- (001) MgO/BeO superlattice in the rock-salt structure, 2 and 1 cation planes in turn, stress-free, space group Cc: GGA-PBEsol (remark: not checked against measurements; the rock-salt cell is probably only metastable; functionals give different forms of the rock-salt cell; functionals give different space groups) wavenumber of the lowest-lying optic mode at the Brillouin-zone centre (24-atom cell, no LO–TO splitting) 125 cm^-1, maximum optical phonon frequency at Γ (24-atom cell, LO–TO splitting neglected) 908 cm^-1
- clean Si(001)-(2×1) surface, reaction AsH2C(CH3)3(g) → AsHC(CH3)3* + H* (dissociative adsorption) at neighbouring atoms of two dimers in one row (bare Si and bare Si), 2.36 nm² surface cell: r2SCAN+rVV10 (remark: this method missed its lab check on barriers; the path was followed in a higher electronic state) Ea from the adsorbed state 0.31 eV, ΔE‡ measured from the infinitely separated reactants -1.18 eV, ΔE‡_rev 1.30 eV
- otherwise H-terminated 4H-SiC(000-1) with bilayer steps, reaction H(g) + SiH3* → SiH2* + H2(g) (abstraction by a radical) at a surface Si atom at a step's edge, neighbouring Si site occupied by H, cell area 2.62 nm²: HSE06-D3(BJ)//r2SCAN+rVV10 (remark: r2SCAN+rVV10 missed its lab check on barriers; no saddle was found) overall energy barrier including desorption (largest rise from any state to a later one) 0.06 eV
- gas-phase insertion reaction of SiCl2 with WOF4 giving WO(SiCl2F)F3: ωB97M-V//ωB97X-D3(BJ) Eckart tunneling correction factor for the highest transition state at 100 °C 1, Eckart tunneling correction factor for the highest transition state at 200 °C 1, Eckart tunneling correction factor for the highest transition state at 300 °C 1, Eckart tunneling correction factor for the highest transition state at 400 °C 1
- Ga0.75Sc0.25N (wurtzite), B content 4.17% of cation sites, cell and ions relaxed to zero stress, single Ga34Sc12B2N48 SQS cell: LDA (remark: the same calculation in r2SCAN+rVV10 missed its lab check) high-frequency dielectric constant perpendicular to the c axis 6.10, high-frequency relative permittivity ε∞ along c 6.30
- conversion of surface-bound cyclo[CCH(O)CH2CH2CCHCH2CH2] to cyclo[CCH(O)CH2CH2CCHCH2CH] by O adatoms, with OH* as co-product, on Ru(0001): rev-vdW-DF2 breaking C-H bond distance at the TS 1.45 Å, H···O distance in the TS geometry (bond making) 1.22 Å, imaginary frequency of the transition state (magnitude, rigid slab) 1303 cm^-1, Q_ads^TS (Bader, net) -1.75 e, change in forward activation energy on including zero-point energy -0.14 eV
- a shorted capacitor of polar (Pca21) Hf0.5Zr0.5O2 (001) between Ti-ended TiN(111) electrodes, 8 cation planes thick, ordered alloy, rock-salt TiN strained to fit the film, abrupt single-domain model, polarization counted from cubic fluorite, with 1/2 O removed for each outermost cation at its top interface, polarized away from the top interface: LDA on r2SCAN+rVV10 geometries (remark: not checked against measurements; the film became distorted at an interface; the reference film became distorted at an interface) ΔΦBn (top interface, vs. stoichiometric interface) 0.15 eV
- ZnInGaO4 (space group R3m), vacancy on In's site, ordered model, charge -3, no free-carrier scattering, 1e20 defects/cm³, averaged over directions: r2SCAN + T-matrix and Boltzmann transport (remark: this method missed its lab check on dopants that give free carriers; the defect's scattering is probably a little low; the real, disordered material conducts heat much less well; a lower structure may have been missed; this charge state may not be the stable one) κph at 300 K for a 20 nm phonon-boundary scattering length 4.48 W m-1 K-1, κph at 300 K for a 100 nm phonon-boundary scattering length 7.12 W m-1 K-1, κph at 300 K for a 1000 nm phonon-boundary scattering length 11.4 W m-1 K-1
- the aqueous cleavage of the Ge-Sn bond of Ge(OH)3-SnH3 (a cluster model of GeSn) by F⁻, 3 further explicit waters, etchant at 1 mol/L, associative path: ωB97M-V/SMD//B3LYP-D4 (remark: this method missed its lab check) electronic energy of the reactant complex relative to the isolated reactants -51.4 kJ mol⁻¹, electronic energy of the first saddle point (Ge–F bond formation) measured from the separated reactants -33.0 kJ mol⁻¹, electronic energy of adduct IM1 with respect to the separated reactants -41.9 kJ mol⁻¹, ΔE_elec of the Ge–Sn bond-breaking transition state TS2 vs. separated reactants 23.3 kJ mol⁻¹, electronic energy of the post-cleavage intermediate Int2 (new ligand on the central atom) relative to the separated-reactant asymptote 18.6 kJ mol⁻¹, electronic energy at the third saddle point (forming Ge···O bond) with the separated reactants taken as zero 25.1 kJ mol⁻¹
- GeO2⁻(g) → GeO⁻(g) + O(g): ωB97M-V//ωB97X-D3(BJ) (remark: not checked against measurements) dissociation energy at 0 K 4.71 eV
- near-interface oxygen vacancy in a-SiO2/a-InGaZnO4, site in the amorphous InGaZnO4 film, 2.2 Å off interface 2, bonds to 1 gallium and 2 zinc: r²SCAN (remark: one site in one model; shallow levels aren't counted; the defect moves or rebonds away from this site; a lower structure may be missing) stable charge q between the valence and conduction band edges of a-InGaZnO4 2 e
- gaseous ZrCp(NMe2), name: (cyclopentadienyl)(dimethylamido)zirconium: B2GP-PLYP-D3(BJ)//ωB97X-D3(BJ) (remark: not checked against measurements) vertical IE 5.49 eV, adiabatic ionization energy (rearranged cation) 5.16 eV, vertical electron affinity EA_v 0.10 eV